Computed values

When interstitial H (H<sub>i</sub>) in BaLiS<sub>3</sub>Sc (space group Cmcm) is calculated with the study of a defect (r2SCAN, against HSE06's band edges), the formation energy of H_i⁺ at the VBM is -0.07 eV and the E<sub>form</sub> (mid-gap Fermi level, growth conditions favoring the defect) is 1.14 eV.
We ran the study of a defect (r2SCAN+rVV10, against HSE06's band edges) on interstitial H (H<sub>i</sub>) in Cs<sub>4</sub>SeTe<sub>3</sub> (space group Pbam) and found that its formation energy of H_i⁺ at the VBM is 0.95 eV and its E<sub>form</sub> (mid-gap Fermi level, growth conditions favoring the defect) is 0.59 eV.
We ran the study of a defect (r2SCAN+rVV10, against HSE06's band edges) on interstitial H (H<sub>i</sub>) in BCuS<sub>2</sub> (space group P4<sub>1</sub>2<sub>1</sub>2) and found that its formation energy of H_i⁺ at the VBM is 1.00 eV and its E<sub>form</sub> (mid-gap Fermi level, growth conditions favoring the defect) is 0.84 eV.
When interstitial H (H<sub>i</sub>) in F<sub>2</sub>O<sub>4</sub>TeY<sub>4</sub> (space group R-3m) is calculated with r2SCAN, against HSE06's band edges, the formation energy of H_i⁺ at the VBM is 1.66 eV.
We ran r2SCAN, against HSE06's band edges on interstitial H (H<sub>i</sub>) in BaNb<sub>8</sub>O<sub>14</sub> (space group Pbam) and found that its formation energy of H_i⁺ at the VBM is -0.69 eV.
When interstitial H (H<sub>i</sub>) in Ag<sub>2</sub>CaSe<sub>4</sub>Si (space group I222) is calculated with r2SCAN+rVV10, against HSE06's band edges, the formation energy of H_i⁺ at the VBM is 1.80 eV.